DFT results

Within PBE+D3(BJ), NaCl-type InSe is found to have a bulk modulus B of 57 GPa. Experimentally, it has a bulk modulus of 51.2 GPa (rock-salt, high-pressure phase, extrapolated to zero pressure, powder XRD).
Within SevenNet-l3i5 (machine-learned potential), face-centered cubic Pt is found to have a bulk modulus B of 248 GPa. As measured, it has a bulk modulus of 282.7 GPa (298 K).
Within MACE-MPA-0 (machine-learned potential), Na4MgAu (I422) is found to have a bulk modulus B of 16 GPa.
Within SevenNet-0 (machine-learned potential), Ba3Zr2HfO9 (P4/mmm) is found to have a bulk modulus B of 155 GPa.
MnFe6Pt2Pd (P4mm) was studied in PET-OMat-S (machine-learned potential), where its bulk modulus B equals 173 GPa.
SnSi9 (Imm2) was studied in PET-OMat-S (machine-learned potential), where its bulk modulus B equals 79 GPa.
Within MACE-MPA-0 (machine-learned potential), ordered Ge0.4Si0.6O2 (C2) is found to have a bulk modulus B of 16 GPa.
Within SevenNet-l3i5 (machine-learned potential), BiSbTe3 (Immm) is found to have a bulk modulus B of 40 GPa.